DFT results

glassy Si$_{21.8}$Ca$_{21}$O$_{42.3}$N$_{14.9}$ by r2SCAN+rVV10 (remark: a learned potential made the glass) -> ion-clamped dielectric constant 3.10, static relative permittivity 11.2
amorphous Sn72In28 oxide by r2SCAN+rVV10 (remark: a learned potential made the glass) -> ion-clamped dielectric constant 4.39, static relative permittivity 17.0
amorphous Si22Se78 by r2SCAN+rVV10 (remark: a learned potential made the glass) -> ion-clamped dielectric constant 5.19, static relative permittivity 6.27
amorphous Si57B33Al10 oxynitride with 16% N by r2SCAN+rVV10 (remark: a learned potential made the glass; the cells have voids) -> ion-clamped dielectric constant 2.31, static relative permittivity 4.13